Calculated properties

CrAl3 (space group P63/mmc), (0001) surface, 9.1 Å film
functional: TM
net moment: 0.55 μB per atom

AlInZr<sub>2</sub> (space group I-4m2, #119), vanadium-for-zirconium substitution (site 1 of 2), 1/18 substitution
functional: r²SCAN
substitution energy: 1.29 eV

BaCa<sub>2</sub>Sn (space group Cmcm, #63), (001) face, film thickness 4.5 Å
functional: PBEsol
work function: 2.44 eV

D022 Al<sub>3</sub>V, rhenium-for-aluminum substitution (Re<sub>Al</sub>) (site 2 of 2), 1/27 substitution
functional: PBEsol
substitution energy: 1.52 eV

AgCdCuS<sub>2</sub>SiTe<sub>2</sub> (space group C2, #5)
functional: PBEsol
energy of mixing from Cu2CdSiS2Te2 and Ag2CdSiS2Te2 in the Fmm2 structure: -1.492 meV/atom

ScGeSbTe4 (space group Cm)
functional: EV93
calculated widest gap near the Fermi level: 0.387 eV
calculated gap between filled and empty levels: 0.387 eV

AlHg<sub>2</sub>In<sub>7</sub>Sb<sub>8</sub>Te<sub>2</sub> (space group Pm, #6)
functional: N12
energy of mixing from HgIn4Sb4Te and HgAl4Sb4Te in the R3m structure: 5.541 meV/atom

BaZn3Al4 (space group P4/mmm), Si substituting for Al, 1 in 16
functional: PBEsol
density of states within about 0.4 eV of the Fermi level: 0.336 states/eV per atom

Ir<sub>3</sub>Mg<sub>2</sub>Zn<sub>6</sub> (space group C2/m, #12)
functional: PBEsol
density of states within about 0.4 eV of the Fermi level: 0.387 states/eV per atom

AuBr<sub>4</sub>Na<sub>5</sub> (space group C2/m, #12)
functional: PET-MAD-S 1.6 (machine-learned potential)
energy of formation: -1.53 eV per atom

Mo<sub>4</sub>Ta<sub>3</sub>W<sub>2</sub> (space group P-3m1, #164), neutral vacant molybdenum site (Va<sub>Mo</sub>) (next to 4 Ta and 4 W), supercell of 36 atoms
functional: HSE06
density of states within about 0.4 eV of the Fermi level: 0.457 states/eV per atom

Al<sub>2</sub>MoRu<sub>3</sub> (space group P4/mmm, #123), (110) face, film thickness 8.4 Å
functional: HISS
calculated band gap: 0.00 eV

BaCa<sub>3</sub>Pd (space group P6<sub>3</sub>/mmc, #194)
functional: PBEsol
volume: 37.9 Å³ per atom

GeInLa<sub>6</sub>Pb (space group P-6, #174)
functional: PBEsol
volume: 30.9 Å³ per atom

Zr2S3 (space group R-3)
functional: r²SCAN
lattice constant a: 6.270 Å
lattice constant c: 18.59 Å

AlCr<sub>6</sub>Ge (space group Pm-3, #200)
functional: SevenNet-0 (machine-learned potential)
volume: 12.2 Å³ per atom

O<sub>7</sub>P<sub>2</sub>Si (space group P2<sub>1</sub>/c, #14), neutral vacant oxygen site (Va<sub>O</sub>) (site 3 of 4), supercell of 40 atoms
functional: HISS
calculated widest gap near the Fermi level: 6.731 eV
calculated gap between filled and empty levels: 6.731 eV

Cd4FeOTe2Se2 (space group C2)
functional: SCAN+rVV10
remark: doubtful: the run may have ended in a false, metastable or unconverged electronic or spin state
density of states within about 0.4 eV of the Fermi level: 0.126 states/eV per atom
spin polarisation near the Fermi level: -82.84 %

AlAuTa<sub>2</sub> (space group P4mm, #99), (110) face, film thickness 6.0 Å
functional: HSEsol
work function: 4.64 eV

MgSn2O3 (space group Pmmn)
functional: r2SCAN+D3(BJ)
volume: 17.1 Å³ per atom

Ge<sub>3</sub>LaNi (space group I4mm, #107), aluminum-for-germanium substitution (Al<sub>Ge</sub>) (5-fold site), 1/15 substitution
functional: r2SCAN+SOC
density of states within about 0.4 eV of the Fermi level: 0.285 states/eV per atom

CaGa<sub>2</sub>Pt (space group Cmcm, #63), (001) face, film thickness 13.8 Å
functional: r2SCAN+SOC
calculated band gap: 0.00 eV

BiTi<sub>3</sub> (space group C2, #5)
functional: r2SCAN+D3(BJ)
density of states within about 0.4 eV of the Fermi level: 0.961 states/eV per atom

Ag<sub>2</sub>Ba<sub>2</sub>Se<sub>5</sub>Th (space group C2/m, #12)
functional: r2SCAN+SOC
calculated band gap: 1.39 eV

ilmenite-type O<sub>3</sub>SnZn, (0001) face, film thickness 9.4 Å
functional: LDA
remark: doubtful: it includes the strain energy of another functional's geometry
surface energy: 0.62 J/m²

Ag2CdSnS2Se2 (space group C2), neutral Sn interstitial, 32-atom cell
functional: r²SCAN
largest shift of a host atom: 1.923 Å

Pb3Sn2S3Se2 (space group Cm), neutral Se vacancy (next to 6 Pb), 30-atom cell, from the pure elements
functional: WC
remark: doubtful: it includes the strain energy of another functional's geometry
defect formation energy: 2.28 eV

Ca2ScPd3, (101) film, about 10 Å thick (on the ordered crystal's own axes), with La for the outermost Ca
functional: HSE06
work function: 2.97 eV

Ga<sub>8</sub>Sn (space group I4/mmm, #139), (101) face, film thickness 8.0 Å
functional: rVV10
remark: doubtful: it includes the strain energy of another functional's geometry
surface energy: 0.53 J/m²

GeBi4Se7 (space group P-3m1), Sn substituting for Bi (site 2 of 2), 1 in 12
functional: r2SCAN+rVV10
calculated widest gap near the Fermi level: 0.208 eV
calculated gap between filled and empty levels: 0.094 eV

AlBaZn<sub>2</sub> (space group R3m, #160), (11-20) face, film thickness 4.3 Å
functional: HSE06
work function: 3.14 eV

KNa2CrO4 (space group I-42m), Ba substituting for K, 1 in 4
functional: HSE06
net spin moment of the cell: 5 μB
largest spin moment on one atom: 1.457 μB